DFT results

| Formula | System | Method | Remark | Smallest of the three pseudocubic lattice parameters [angstrom] | Intermediate pseudocubic lattice constant [angstrom] | Pseudocubic long-axis length [angstrom] |
|---|---|---|---|---|---|---|
| Hf₀.₅Zr₀.₅O₂ with the monoclinic P21/c structure, Gd acceptors on 6.25% of the cation sublattice, O-site vacancies (1.56%) providing charge compensation | in-plane cell vectors of the polar phase's (111) plane scaled by +2% biaxial strain, own orientation of lowest energy, one special quasi-random Hf₁₅Zr₁₅Gd₂O₆₃ cell | r2SCAN+rVV10 | not checked against measurements | 4.991 | 5.141 | 5.330 |
| orthorhombic antipolar HfO₂ (space group No. 61, Pbca) containing tellurium on 12.5% of its cation sites | zero external stress, random alloy modelled by one Hf₂₈Te₄O₆₄ SQS | r2SCAN meta-GGA | not checked against measurements | 5.054 | 5.097 | 5.271 |